Crystal  Symmetry  Case  Functional  Remark  Result
TiSi  Pnma  Y on Si's site  optB86b-vdW on r²SCAN geometries  not checked against measurements  solution energy of Y relative to bulk Y and bulk Si 4.40 eV
extra Ge atom in H-free amorphous silicon oxycarbide with 9% C  -  charge 0, mean over cells' lowest sites  DD-PBE0 on r²SCAN geometries  not checked against measurements; the glass is a bond-switching model  solution energy relative to an isolated Ge atom -2.13 eV
TaSi2 (tantalum disilicide)  P6222, #180  calcium at the tantalum position, rich limits set by the pure elements or spontaneous vacancies, ignoring other compounds  optB86b-vdW on r²SCAN geometries  not checked against measurements  Ca impurity formation energy in the Ta-rich limit, referenced to bulk Ca 2.38 eV; Ca impurity formation energy in the Si-rich limit, referenced to bulk Ca 1.02 eV
TaN  P-62m  I trapped at a vacancy of Ta, the lowest of the inequivalent Ta sites, I next to 3 N and 1 Ta, including the vacancy's formation, I taken from HI with release of H2, removed Ta referred to the pure element  r2SCAN  not checked against measurements  solution energy E_sol excluding zero-point energy 8.42 eV; ZPE-corrected solution energy 8.43 eV
Ta2C (tantalum hemicarbide)  P-3m1, #164  B bound to the Ta vacancy, B next to 1 C and 4 Ta, including the vacancy's formation, B taken from B2H6 with release of H2, removed Ta referred to the pure element  r2SCAN  not checked against measurements  solution energy E_sol excluding zero-point energy 4.43 eV; ZPE-corrected solution energy 4.07 eV
WSi2 (tungsten disilicide)  I4/mmm, #139  carbon in an interstitial position, most stable site, C taken from diamond  RPBE on rescaled r²SCAN geometries  not checked against measurements  solution energy E_sol excluding zero-point energy 4.31 eV
Hf2Si2O5N2 in non-crystalline form  -  one N2 molecule, at one cell's lowest site, centred 2.4 Å from the nearest atom of the undisturbed glass, closest contact N to Hf 2.51 Å  r²SCAN on r²SCAN+rVV10 geometries  not checked against measurements; a learned potential made the glass  solution energy (relative to the free gas, negative if bound) 0.38 eV
NbN (niobium nitride)  P-6m2, #187  beryllium at the nitrogen position  PBEsol on r²SCAN geometries  not checked against measurements  defect formation energy of dissolved Be, chemical potentials set by bulk Be and N2 5.94 eV
Y atom inserted into amorphous NbN  -  relaxed from the largest voids, mean over sites  r2SCAN  not checked against measurements; a learned potential made the glass; the glass settled further at some sites  solution energy relative to bulk Y -1.20 eV
Ni3Si (trinickel silicide)  Pm-3m, #221  sodium at the nickel position  RPBE on r²SCAN geometries  not checked against measurements  solution energy of Na relative to bulk Na and bulk Ni 2.96 eV
Al3Sc  Pm-3m  Be on Sc's site  optB86b-vdW on r²SCAN geometries  not checked against measurements  solution energy of Be relative to bulk Be and bulk Sc 3.47 eV
MoSi2 (molybdenum disilicide)  I4/mmm, #139  iron at the silicon position, rich limits set by the pure elements or spontaneous vacancies, ignoring other compounds  r2SCAN  not checked against measurements; may not be converged with the cell's size  Fe impurity formation energy in the Mo-rich limit, referenced to bulk Fe 1.14 eV; Fe impurity formation energy in the Si-rich limit, referenced to bulk Fe 1.85 eV